{"compound": "reaction Ir(CH2CHCH2)(CO)3(g) + 19/4 O2(g) → Ir(s) + 6 CO2(g) + 2 H2(g) + 1/2 H2O(g)", "method": "CCSD(T) with measured sublimation enthalpies", "reaction enthalpy at 298 K [eV]": -21.46}